Simulation summary

[ωB97M-V/C-PCM//B3LYP-D4] Ge–Ge bond scission by HF2⁻ in water for the germanium model cluster Ge(OH)2F–GeH3, 1 M etchant, 3 more waters treated explicitly, associative channel (remark: this method missed its lab check): ΔG(separated reactants → reactant complex) at 25 °C = 13.8 kJ/mol, G(first intermediate, adduct) − G(separated reactants) at 25 °C = 5.9 kJ/mol, ΔG(isolated reactants → TS2) at 25 °C (Ge-F formation and 2 H transfers in TS2) = 57.0 kJ/mol, Gibbs free energy of the second intermediate (adduct) relative to the separated reactants at 25 °C = 12.5 kJ/mol, ΔG(TS3) vs. separated reactants, Ge–Ge bond breaking, T = 25 °C = 121.9 kJ/mol, relative Gibbs energy of IM3 at 25 °C (bond broken, new group bound to the center, separated reactants = 0) = 105.1 kJ/mol
[PBE0-D3(BJ)/SMD//B3LYP-D4] the aqueous cleavage of the Zr-O bond of Zr(OH)2F-OZr(OH)3 (a cluster model of ZrO2) by H2O2 (keeping its O-O bond), 3 further explicit waters, etchant at 1 mol/L, a path on which the metal first binds the new group (remark: this method missed its lab check; includes the metal's uptake of water; the metal may hold too few waters; forms with a further bridge, which can be much lower, were left out): ΔG(separated reactants → reactant complex) at 25 °C = -54.8 kJ/mol, Gibbs energy of activation Δ‡G for TS1 measured from the isolated reactants (formation of the Zr-O bond, 25 °C) = -35.6 kJ/mol, G(first intermediate) − G(separated reactants) at 25 °C (intermediate with the bond intact and a new non-water group on the metal) = -58.2 kJ/mol, Gibbs free energy of the second transition state (H transfer) relative to the separated reactants at 25 °C = -45.8 kJ/mol, ΔG of the second intermediate vs. separated reactants (bond intact, new ligand other than H2O on the metal, 25 °C) = -66.2 kJ/mol, relative Gibbs energy of IM3 (bond unbroken, new non-aqua ligand on the metal center, separated reactants = 0, 25 °C) = -71.9 kJ/mol
[PBE0-D3(BJ)/SMD//B3LYP-D4] Si-O bond breaking by HF2⁻(aq) in SiO2 modeled as a SiF3-OSi(OH)3 cluster, 1 M etchant, 4 more waters treated explicitly, associative channel (remark: this method missed its lab check): ΔG(separated reactants → reactant complex) at 25 °C = 2.2 kJ/mol, G(first intermediate, adduct) − G(separated reactants) at 25 °C = -35.5 kJ/mol, free energy of the Si–F bond-forming/H-transfer transition state TS2 at 25 °C relative to the reactants at infinite separation = -7.5 kJ/mol, Gibbs free energy of the second intermediate (adduct) relative to the separated reactants at 25 °C = -26.9 kJ/mol, Gibbs energy ΔG at 25 °C of the third intermediate (an adduct) referenced to infinitely separated reactants = -40.8 kJ/mol, G_rel of the 4th TS (Si–O bond-breaking step, 25 °C, separated reactants as reference) = -23.0 kJ/mol
[PBE0-D3(BJ)/SMD//B3LYP-D4] aqueous oxidation of the Ge-Si bond of Ge(OH)-Si at a corner of a ten-atom cage cut from silicon and capped with H, as on a (111) face, with Si elsewhere (a cluster model of SiGe) by H2O2, stepwise oxidative pathway, 1 M etchant, 3 added explicit waters (remark: this method missed its lab check): ΔG(separated reactants → reactant complex) at 25 °C = 16.4 kJ/mol, ΔG(separated reactants → TS1) for Si-O formation with 3 H transfers at 25 °C = 68.1 kJ/mol, Gibbs energy at 25 °C of intermediate 1 (bond not yet cleaved) with respect to the infinitely separated reactants = 65.6 kJ/mol, G_rel(TS2) at 25 °C (Ge–Si bond rupture, isolated reactants = 0) = 85.7 kJ/mol, ΔG(separated reactants → intermediate 2) at 25 °C (bond cleavage with no replacement) = 66.0 kJ/mol, Gibbs energy of the third transition state relative to the separated reactants (Ge-O forms, O-O breaks and 2 H transfers, 25 °C) = 84.0 kJ/mol